Computed values

An In atom (bonded to 7 O at 2.08 to 2.62 Å) in In-Ga-O in the amorphous phase (In:Ga at. ratio 1:2) (defect-free, quenched sample 7) was studied in r2SCAN meta-GGA (remark: such values missed their lab check, which had only other elements; a learned potential made the glass), where its nuclear quadrupole interaction constant C_Q(¹¹⁵In) equals -261 MHz and its EFG asymmetry parameter η equals 0.33.

Within DD-PBE0 on HSE06 geometries, a Sn–H defect pair ($\mathrm{Sn_{Ga}}$–$\mathrm{H_{i}}$) in wurtzite gallium nitride (#186) (charge +1, spin 1/2, about Cs symmetry, nucleus: H with 1 N at 1.03 Å, part of the defect, 3.57 Å from the atom with the most spin) (remark: this charge is never the stable one) is found to have an A$_{iso}$(¹H) of 135 MHz, a ¹H dipolar hyperfine coupling T (A∥ = a$_{iso}$ + 2T) of 3.10 MHz and a spin-up minus spin-down electron count in the atom's Voronoi cell of 0.053 electrons.

An Os-on-Ge substitution ($\mathrm{Os_{Ge}}$) in rutile germanium dioxide (#136) (charge 0, spin 1, about D2h symmetry, nucleus: O with 2 Ge at 1.86 to 1.89 Å and 1 Os at 1.97 Å, 1.97 Å from the atom with the most spin, mean of 4 alike) was studied in HSE06 hybrid DFT, where its ¹⁷O isotropic hyperfine coupling constant equals -3.04 MHz, its ¹⁷O dipolar hyperfine coupling T (A∥ = a$_{iso}$ + 2T) equals -6.78 MHz, its quadrupolar coupling constant χ of oxygen-17 equals 6.67 MHz, its EFG asymmetry parameter η equals 0.30, its spin-up minus spin-down electron count in the atom's Voronoi cell equals 0.079 electrons and its atomic s spin population ρ$_s$ (PAW sphere) equals 0.001 electrons.

Within HSE06 (partly with r2SCAN force constants) + T-matrix and Boltzmann transport, a Na-on-Ga substitution ($\mathrm{Na_{Ga}}$) in ZnInGaO$_4$ (indium gallium zinc oxide) (#160) (ordered model, charge -2, no free-carrier scattering, 1e20 defects/cm³) (remark: the same calculation in r2SCAN missed its lab check on dopants that give free carriers; the defect's scattering is probably a little low; the real, disordered material conducts heat much less well) is found to have an average inverse phonon lifetime due to defects at 1.5 THz of 2.0 ns⁻¹.

Ru(PhEt)(chd) adsorbed on Ru(10-15) precovered with 11.8 H per nm² (1.69 nm² cell, PhEt: ethylbenzene, chd: 1,3-cyclohexadiene) was studied in optB88-vdW//rev-vdW-DF2 (remark: the same calculation in rev-vdW-DF2 missed its lab check on clean surfaces; an adsorbate's ring lies on the surface, and has nearly left its metal), where its chemisorption or physisorption energy (negative if bound) equals -3.51 eV.

Within transition-state theory on PBEsol with r2SCAN+rVV10's prefactor, a single yttrium atom on the (110) face of tantalum (remark: the same calculation in r2SCAN+rVV10 missed its lab check on barriers) is found to have an adatom hop rate per path along the easy diffusion direction at 25 °C of 2.4e+10 s⁻¹ and an adatom hop rate per path along the easy diffusion direction at 100 °C of 5.5e+10 s⁻¹.

Within RPBE//rev-vdW-DF2, the reaction Hf(NH2)Cp2Cl* → Hf(NH2)Cp2* + Cl* on Hf/N-terminated HfN(100) is found to have an energy barrier for the surface reaction from the adsorbed initial state of 0.30 eV.

Within HSE06-D3(BJ)//r2SCAN+rVV10 with a CCSD(T) cluster correction, the etch step (*N)2(*NH)Ti(NH2) + HF(g) → (*N)2(*NH)TiF + NH3(g) (HF replacing NH2; Ti in place of the reacting Si atom) on β-Si$_3$N$_4$(0001) surface with 6.0 NH$_2$ groups and 6.0 NH groups per nm² (1.50 nm² cell) (remark: not checked against measurements; a proton is already shared or passed in the adsorbed state) is found to have a reactant adsorption energy (negative if bound) of -0.90 eV.

Within ωB97M-V//ωB97X-D3(BJ), the initial complex formed between Co(CO)$_3$ and HBr in the gas phase before the oxidative-addition step that yields CoHBr(CO)$_3$ (doublet) (remark: not checked against measurements) is found to have an enthalpy at 298 K with respect to the infinitely separated reactants of -18.1 kJ/mol.

Within r2SCAN meta-GGA, an Al-on-Zn substitution ($\mathrm{Al_{Zn}}$) in wurtzite zinc oxide (#186) (charge +1, C3v symmetry, atom: the defect's Al, with 4 O as neighbours) is found to have an Einstein frequency along the stiffest axis (all other atoms fixed) of 505 cm^-1, a second-highest vibrational wavenumber from the single-atom partial Hessian (all other atoms frozen) of 504 cm^-1 and an Einstein wavenumber along the softest principal axis (all other atoms fixed) of 491 cm^-1.

Within ωB97M-V//r2SCAN+rVV10, the reaction Hf(SCH3)3* + F* → Hf vacancy + HfF(SCH3)3(g) at a top Hf atom (originally bonded to 6 F; already out on the surface, 6.3 Å from its lattice site) on fluorinated ($\bar{1}$11) surface of monoclinic HfO$_2$ with 18.3 F atoms per nm² (in a rebuilt form of the surface, 1.31 nm² cell) (remark: not checked against measurements; includes a rearrangement of the surface; the surface has many rebuilt forms, and lower ones may exist; the surface is metastable, as it has a lower form) is found to have an etch product desorption energy of 3.73 eV.

An O atom (bonded to 2 In and 1 Ga; 3.33 Å from the defect) at an O vacancy (charge 0; the missing O was bonded to 2 In and 2 Ga; nearest metals Ga at 1.7 Å, In at 2.3 Å, Ga at 2.4 Å, In at 2.5 Å and Ga at 3.5 Å) in In-Ga-O in the amorphous phase (In:Ga at. ratio 3:1) was studied in HSE06 on r2SCAN geometries (remark: such values missed their lab check; a learned potential made the glass; the structure isn't a minimum in HSE06; it may ionize in a larger cell), where its nuclear quadrupole coupling constant C_Q of ¹⁷O equals 6.66 MHz.

a regular Si-Si bond with added H and Cl near the interface of nitrided SiO2 on Si(001) (1.2 Å into the Si from interface 1) was studied in HSE06 hybrid DFT (remark: one site in one model; not checked against measurements), where its energy of the passivation reaction with H$_2$ and Cl$_2$ molecules as atom reservoirs, Fermi level at the mid-gap of Si, exothermic < 0 equals -0.85 eV and its passivation reaction energy (negative if exothermic) from HCl (Fermi level at mid-gap of Si) equals 0.13 eV.

The ligand transfer F* + TiCl4 → Cl* + TiFCl3, which hands Cl to a top Ga atom (originally bonded to 3 F and 2 O; already with 2 Cl in place of as many F) on fluorinated (010)-oriented beta-phase Ga$_2$O$_3$, fluorine areal density 11.6×10¹⁴ cm⁻² (1.37 nm² cell) was studied in RPBE//r2SCAN+rVV10 (remark: r2SCAN+rVV10 missed its lab check on barriers; a higher saddle may lie on the way; a more strongly bound state lies off this path; no saddle was found; the ligand ends on another atom; the surface is metastable, as it has a lower form), where its overall energy barrier, desorption included (largest energy rise from any state to any later state) equals 0.15 eV.

Within HSE06-D3(BJ)//r2SCAN+rVV10, the reaction Ni* + 2 Cl* + HNMe2(g) → NiCl(NMe2)(g) + HCl(g) at the added Ni atom (originally bonded to 4 Cl) on NiCl2(10-14) with one added NiCl2 unit (1.44 nm² cell) (remark: r2SCAN+rVV10 missed its lab check on which materials etch) is found to have an overall reaction energy per atom removed of 2.25 eV.

oxygen vacancy near the interface of (1$\bar{1}$00)-oriented GaN with SiO$_2$ (0.7 Å into the amorphous SiO2 from interface 1, at a site bonded to 1 Ga + 1 Si) was studied in HISS (remark: one site in one model; the same calculation in HSE06 missed its lab check), where its thermodynamic charge transition level ε(+2/+1) referenced to the GaN valence band maximum equals 0.51 eV and its thermodynamic charge transition level ε(+1/0) referenced to the GaN valence band maximum equals 1.60 eV.

thermal ALD of Ni on Ni(111) from Ni(CH2CHCH2)Cp, then O2, then CH3OH (doses: 10 Pa for 2 s then 100 Pa for 10 s then 100 Pa for 10 s, with 5 s purges) was studied in a mean-field microkinetic model on RPBE//rev-vdW-DF2 (worse than guessing on published processes) (remark: this model missed its lab check; the model has no sink for the precursor's carbon, so any that stays limits growth; saturation is unsure, as dense layers rebuild the surface; no growth of Ni, with solid NiO favoured; that may be false, as this functional puts deposition too far uphill), where its net Ni deposition per ALD cycle at 100 °C equals 0.00 atoms/nm² and its net Ni deposition per ALD cycle at 200 °C equals 0.00 atoms/nm².

Within HSE06 on r2SCAN+rVV10 geometries, layered hexagonal AlN alloyed with Sr and Ge (12.5% and 12.5% of the cation sublattice, respectively), flat layers imposed (stress-free, one quasi-random Al36Sr6Ge6N48 cell) (remark: not checked against measurements) is found to have a relative energy with respect to the wurtzite phase of 339.8 meV per formula unit.

A Hf–vacancy defect pair ($\mathrm{Hf_{La}}$–$\mathrm{V_{La}}$) in A-type lanthanum oxide (charge -3, spin 1/2, about C1 symmetry, nucleus: La with 7 O at 2.39 to 2.74 Å, 3.88 Å from the atom with the most spin) was studied in HSE06 hybrid DFT (remark: not fully relaxed; probably depends on the cell's size; the isotropic part lacks core polarization), where its isotropic part of the ¹³⁹La hyperfine tensor equals 5.05 MHz and its anisotropic ¹³⁹La hyperfine coupling constant b (A∥ = a + 2b) equals 7.51 MHz.

a near-interface H_i at the GaN(0001)/HfO$_2$ interface (0.1 Å into the GaN from interface 2, the N face, (000-1), of GaN against HfO2, bonded to 1 N at charge +1, bonded to 3 Hf at charge -1) was studied in HSE06 hybrid DFT (remark: one site in one model; one charge is only metastable; the H stays a proton, with its electrons on the stack's own atoms; this method missed its lab check), where its thermodynamic charge transition level ε(+1/0) referenced to the GaN valence band maximum equals 3.83 eV, its thermodynamic transition level (+1/0), energy below the conduction band edge of GaN equals -0.62 eV, its (+1/0) charge transition level above the VBM of amorphous HfO$_2$ equals 4.52 eV and its conduction band minimum of amorphous HfO$_2$ minus the (+1/0) charge transition level equals 1.04 eV.

C_O + H near the interface of amorphous Al$_2$O$_3$ on amorphous InGaZn$_4$O$_7$ (0.3 Å into the amorphous Al2O3 from interface 1) was studied in HSE06 hybrid DFT (remark: one site in one model; a metastable level; this method missed its lab check), where its (+2/+1) charge transition level above the VBM of amorphous InGaZn$_4$O$_7$ equals 1.41 eV and its (0/-1) charge transition level above the VBM of amorphous InGaZn$_4$O$_7$ equals 1.74 eV.

Within r2SCAN meta-GGA, Sn on Ga's site with added H near the interface of amorphous Al2O3 on β-Ga2O3(-201) (2.3 Å into the β-Ga2O3 from interface 1) (remark: one site in one model; its depth differs with its charge; not checked against measurements) is found to have a passivation reaction energy (negative if exothermic) exchanging atoms with H2 molecules (Fermi level at mid-gap of β-Ga2O3) of -0.32 eV.

adsorbed TaBr$_5$ on Si-terminated TaSi$_2$(10$\bar{1}$2) carrying 6.5 pre-adsorbed I per nm² (1.53 nm² cell) was studied in rev-vdW-DF2 (remark: the surface itself rearranges; an adsorbed state may be short-lived; the search may have missed a lower arrangement of the layer), where its maximum Ta-Br bond length within the adsorbate equals 2.50 Å.

The reaction Si-O + CH3OH → Si-OCH3 + H-O of one molecule with one Si-O bond in La$_2$Si$_2$O$_7$ glass (at one 1.63 Å bond picked for a low transition state and for a low product, with the attacked Si bonded to 4 O, and the leaving O to 1 Si and 2 La at angles of 100° and 130° to the bond) was studied in r2SCAN on r2SCAN+rVV10 geometries (remark: not checked against measurements; a learned potential made the glass; other bonds change too; the search is unsure in glasses with a metal; includes a lasting rearrangement of the glass), where its pre-reaction complex (PRC) formation energy from the free gas molecule and the empty glass host equals 0.24 eV.

Within LAK on r2SCAN geometries, an In atom (bonded to 6 O; 2.66 Å from the defect) at interstitial H (charge -1; as a hydroxyl; nearest metals Ga at 2.5 Å, In at 2.7 Å, Ga at 2.9 Å, In at 2.9 Å and Ga at 3.1 Å) in a-In–Ga–Zn–O with cation ratio In:Ga:Zn = 2:3:1 (remark: such values missed their lab check, which had only other elements; a learned potential made the glass; metals trap two of the electrons, and in HSE06 such forms are almost never as stable as charge +1) is found to have a nuclear quadrupole interaction constant C_Q(¹¹⁵In) of -184 MHz.

Within r2SCAN+rVV10, fluorinated α-Al$_2$O$_3$(0001) (5.1 nm⁻² terminal F, 5.1 nm⁻² bridging F) with adsorbed PH$_3$ (coverage 0.73 per nm², intact) is found to have a net atoms-in-molecules (Bader) charge on the adsorbate of 0.08 e and a change in vacuum level on adsorption of -1.06 eV.

Within HSE06 hybrid DFT, O_i point defect near the interface of a-Al$_2$O$_3$ on a-InGa$_3$Zn$_2$O$_8$ (5.4 Å into the amorphous Al2O3 from interface 1, bonded to 1 Al + 1 O at charge 0, bonded to 3 Al at charge -2, Fermi level at the VBM of amorphous InGa3Zn2O8, against O2 molecules) (remark: one site in one model; not checked against measurements) is found to have a defect formation energy E$_f$ for q = 0 of 0.96 eV, a defect formation energy E$_f$ for q = -1 of 3.63 eV and a defect formation energy E$_f$ for q = -2 of 4.92 eV.

A pair made of a vanadium-on-Si substitution and a C interstitial in 4H-silicon carbide (4H polytype, charge 0, spin 1/2, on the quasi-cubic site of Si, about Cs symmetry) was studied in PBEsol on HSE06 geometries, where its spin population summed over all C atoms equals 0.33 electrons, its spin population summed over all Si atoms equals 0.16 electrons and its spin population summed over all V atoms equals 0.51 electrons.

the reactant complex of the gas-phase protolysis SnClF + HF → SnF2 + HCl (singlet) was studied in r2SCAN-D4//ωB97X-D3(BJ) (remark: not checked against measurements), where its enthalpy at 298 K with respect to the infinitely separated reactants equals -40.5 kJ/mol.

Within r2SCAN meta-GGA, P at the Σ11 (113)[1$\bar{1}$0] symmetric tilt grain boundary in bcc Mo (substituting on the most compressed Mo site, one solute atom per 0.99 nm²) (remark: this method missed its lab check) is found to have a segregation energy relative to a substitutional site in bulk Mo (negative = favorable segregation) of -2.22 eV.

A C atom (bonded to O and Co; C-O 1.17 Å, C-Co 1.72 Å) of intact adsorbed dicobalt hexacarbonyl tert-butylacetylene on monoclinic HfO$_2$($\bar{1}$11) fluorinated to 18.3 F atoms/nm² (coverage 0.76 per nm²) was studied in r2SCAN+rVV10 (remark: the surface is metastable, as it has a lower form; a bond of the surface opens), where its z − z(top heavy atom of the adsorbate-free surface) equals 1.0 Å.

Within r2SCAN on HSE06 geometries, La on Hf's site next to a vacancy of O in HfSiO4 (I41/amd) (charge +2, spin 1/2, about C1 symmetry, nucleus: O with 1 Si at 1.64 Å and 2 Hf at 2.11 to 2.26 Å, 2.68 Å from the atom with the most spin) (remark: the defect's images may have set the spin's place) is found to have a quadrupolar coupling constant χ of oxygen-17 of 3.13 MHz and a spin-up minus spin-down electron count in the atom's Voronoi cell of 0.014 electrons.